At the r²SCAN+U level, Sr3Fe2GaO9 (P-3m1) shows a field gradient Vzz (Fe) of 0.31 ×10²¹ V/m², a field gradient's asymmetry (Fe) of 0.00, a field gradient Vzz (Ga) of -0.27 ×10²¹ V/m², a field gradient's asymmetry (Ga) of 0.00, a quadrupole coupling size (Ga) of 1.11 MHz and a highest NQR line (Ga) of 0.555 MHz. At the r²SCAN level, Hf4ZnC2Sb (P-6m2) shows a states at the Fermi level of 0.46 per eV per atom. At the r²SCAN level, tetragonal Pt2YGeSi (P4/nmm) shows a mean Bader charge (Y) of 1.83 e, a mean Bader charge (Pt) of -1.55 e, a mean Bader charge (Ge) of 0.27 e and a mean Bader charge (Si) of 1.00 e. According to r²SCAN, tetragonal AlCrV2 (P4/mmm) has a resistivity times mean free path along worst axis of 259 ×10⁻¹⁶ Ω m². At the r²SCAN level, monoclinic ordered Zr0.5Ti0.5PtSn (Pm) shows a mean Bader charge (Zr) of 1.75 e, a mean Bader charge (Ti) of 1.55 e, a mean Bader charge (Pt) of -1.91 e and a mean Bader charge (Sn) of 0.26 e. According to r²SCAN, RuRh5Ga6 (Immm) has a states at the Fermi level per eV per atom of its element (Ru 4d) of 0.26, a states at the Fermi level per eV per atom of its element (Rh 4d) of 0.21, a states at the Fermi level per eV per atom of its element (Ga 4s) of 0.035 and a states at the Fermi level per eV per atom of its element (Ga 4p) of 0.066. At the r²SCAN level, YAlSi (Cmcm) shows a shear modulus of 68.8 GPa, a Young's modulus of 166 GPa, a Poisson ratio of 0.20, a density of 4.07 g/cm³, a hydrostatic bulk modulus of 93.6 GPa and a universal anisotropy index of 0.23. According to r²SCAN+U, tetragonal MoCrO4 (I4_1md) has a mean Bader charge (Cr) of 1.94 e, a mean Bader charge (Mo) of 2.64 e and a mean Bader charge (O) of -1.15 e. At the r²SCAN+rVV10 level, monoclinic IrLa4SeS2 (P2/m) shows an elastic constant (C46) of 16.7 GPa. According to r²SCAN, monoclinic Au2CuTe4 (C2/m) has an elastic constant (C46) of -0.4 GPa. At the r²SCAN level, trigonal ZnAg10Mg6 (P-31m) shows an interband ε2 (3 eV) of 3.8 and an interband ε2 (5 eV) of 2.8. According to r²SCAN, monoclinic IrRhNb2Ge2 (Pm) has a gap slope with pressure of -4.2 meV/GPa, a theoretical gap slope with log volume of 0.84 eV, a theoretical least direct gap slope with log volume of 0.44 eV and a hydrostatic bulk modulus of 197 GPa. According to r²SCAN+rVV10, triclinic C16H18Cu3N2O18P4 (P-1) has a nearest neighbours (Cu–O) of 1.90 Å. At the r²SCAN level, trigonal IrZnAgF6 (P-31c) shows a bulk over shear modulus of 3.73, a longitudinal sound speed of 3.46 km/s, a transverse sound speed of 1.54 km/s, a mean sound speed of 1.73 km/s, a Debye temperature of 213 K and a minimum lattice thermal conductivity of 0.62 W/(m K). At the r²SCAN+rVV10 shifted to the HSE06 gap level, orthorhombic CdK2Cl3F (Immm) shows an onset of direct absorption at 1 per μm of 5.60 eV, a theoretical onset above band gap of 0.53 eV, an onset of direct absorption at 10 per μm of 6.31 eV, a direct absorption at 589 nm of 0.00 per μm and an efficiency of an ideal solar cell 0.5 μm thick by direct absorption of 0.0 %. At the r²SCAN+rVV10 level, RbBBr4 (Cmcm) shows an electron effective mass of 0.77 electron masses. According to r²SCAN+rVV10, tetragonal VTe4 (P4/mcc) has a sizes of spin moments (with spin-orbit coupling, V) of 1.82 μB. According to r²SCAN, tetragonal AgPt5 (P4/mmm) has a mean Bader basin volume (Pt) of 15.8 Å³ and a mean Bader basin volume (Ag) of 14.7 Å³. According to r²SCAN, tetragonal Ga2V6C (I4/mmm) has a mean Bader basin volume (V) of 11.5 Å³, a mean Bader basin volume (Ga) of 17.5 Å³ and a mean Bader basin volume (C) of 11.1 Å³. According to r²SCAN, cubic FeGe2 (Fm-3m) has a plasma frequency of 3.42 eV, a rms Fermi velocity of 3.74 ×10⁵ m/s and a resistivity times mean free path of 17.3 ×10⁻¹⁶ Ω m². According to r²SCAN, orthorhombic GaRhRuSc (Pmmm) has an electrons per atom (filled shells, Ga 4s) of 1.1, a band centre from the Fermi level (filled shells, Ga 4s) of -7.13 eV, an electrons per atom (filled shells, Ga 4p) of 2.2 and a band centre from the Fermi level (filled shells, Ga 4p) of -3.16 eV. At the r²SCAN level, orthorhombic Cu3NiSr2 (Fmmm) shows a states at the Fermi level of 0.42 per eV per atom. At the r²SCAN level, rhombohedral ordered YGa1.5Al1.5 (R-3m) shows a nearest neighbours (Al–Al) of 2.68 Å, a nearest neighbours (Ga–Al) of 2.83 Å and a nearest neighbours (Y–Ga) of 2.99 Å. At the r²SCAN level, Hf6C2N3 (P-31m) shows a volume of 13.0 Å³ per atom.